Calculated properties

formula & case & method & remark & result \\
\hline
O at the coincidence interface of Cu(111) with two sheets of graphene & one solute in every 0.66 nm², 12:13 surface cells coincident, 16.1° twist, graphene lattice strained by -1.5% and -1.5% & RPBE+D4 & the same calculation in r2SCAN missed its lab check; an idealized interface, with no sites tried inside the graphene & Rice–Wang ΔW$_{sep}$ per solute atom (solute on the graphene fracture surface, < 0 if embrittling) 2.51 eV \\
S substituting for Co at the coincidence interface of Si-terminated CoSi2(111) with Ti(0001) & area per solute 0.86 nm², surface cell ratio 7:12, relative rotation 10.9°, residual Ti strain -2.2% / -2.2% & DFT (PBEsol) & the same calculation in r2SCAN missed its lab check; an idealized interface, with no sites tried inside the Ti; the partner has distorted; the fracture surfaces are metastable; a lower, rearranged form isn't counted; the interface was relaxed in a higher electronic state; the conductor would break within itself first & ΔW$_{sep}$ per solute atom (Rice-Wang), solute on the Ti fracture surface, negative for embrittlement -3.50 eV \\